tetragonal MnSiSm (space group P4/nmm); r2SCAN+rVV10; degree of spin polarization of the current: -3 %; root-mean-square Fermi speed ⟨v_F²⟩^(1/2): 2.29 10⁵ m/s; lowest plasma frequency ω_p along any direction: 1.65 eV; ρλ product: 26.7 10⁻¹⁶ Ω m²; ρλ figure of merit along the optimum axis: 22.8 10⁻¹⁶ Ω m²; ρ_0λ along the worst transport axis: 40.6 10⁻¹⁶ Ω m²